Computed values

According to BEEF-vdW on rev-vdW-DF2 geometries, an ordered monolayer of the sulfonic acid C8H18O3S (R-SO3H → RSO3* + H*, R = octyl, H* on a surface anion) on bare anatase TiO2(101) (3.45 molecules per nm², 2 per cell) (remark: this kind of calculation missed its lab check; such changes were mostly too negative) has a change in work function after coating, taken as the vacuum-level step with band bending neglected of -0.75 eV.

At the CCSD(T)//ωB97X-D3(BJ) level, gaseous Se(vinyl)2 (name: divinylselenium) (remark: not checked against measurements; the ion is at best metastable) shows an AEA of -0.71 eV and an anion vertical electron detachment energy (VEDE) of 0.82 eV.